Computed values

compound; space group; theory; result
SnTe₃O₈; No. 206; DFT-HSE06; "calculated minimum vertical gap between the valence and conduction bands 4.65 eV; calculated band gap with SOC 4.61 eV; calculated direct band gap with SOC 4.61 eV"
C₁₆H₁₃BrOS; No. 9; r²SCAN+rVV10; "2p orbital population per C atom (occupied states) 2.8; VBM-referenced center of mass of the occupied C 2p partial DOS -5.23 eV; 1s orbital population per H atom (occupied states) 0.7; VBM-referenced center of mass of the occupied H 1s partial DOS -6.13 eV; 2p orbital population per O atom (occupied states) 4.6; VBM-referenced center of mass of the occupied O 2p partial DOS -3.38 eV"
Au3Zn2Al2; C2/m; DFT-r2SCAN; "unscreened Drude plasma energy 7.21 eV; smallest principal value of unscreened ħω_p 6.56 eV; lowest plasmon energy 12.69 eV; plasmonic quality factor −ε_1/ε_2 at 633 nm 0.58; total solar absorptance of an opaque surface 28 %; visible light transmission (VLT) through a 10 nm film 22 %"
ScHf4Ti; C2; DFT-r2SCAN; C46 -0.9 GPa
Ti₂CrNaO₆; No. 15; r²SCAN+U; "Cr quadrupolar coupling constant C_Q (absolute value) 2.54 MHz; max. NQR freq. (Cr) 1.37 MHz; main component V_zz of the EFG tensor at Ti 3.04 ×10²¹ V/m²; EFG asymmetry parameter η at the Ti site 0.73; Ti quadrupolar coupling constant C_Q (absolute value) 18.2 MHz; max. NQR freq. (Ti) 3.67 MHz"
Al₁₂Ir₆Ca; No. 166; DFT-r2SCAN; "5d orbital population per Ir atom (occupied states) 8.3; barycentre of the filled part of the Ir 5d band referenced to the Fermi energy -2.97 eV; 3p orbital population per Al atom (occupied states) 2.1; barycentre of the filled part of the Al 3p band referenced to the Fermi energy -3.71 eV"
Bi₃La₈AsTe₄; No. 166; r²SCAN+rVV10; "mean Bader atomic volume of lanthanum 24.8 Å3; mean Bader atomic volume of bismuth 45.3 Å3; mean Bader atomic volume of arsenic 38.0 Å3; mean Bader atomic volume of tellurium 43.9 Å3"
TaGaBa₄O₈; No. 65; DFT-HSE06; "calculated minimum vertical gap between the valence and conduction bands 4.84 eV; calculated band gap with SOC 4.80 eV; calculated direct band gap with SOC 4.80 eV"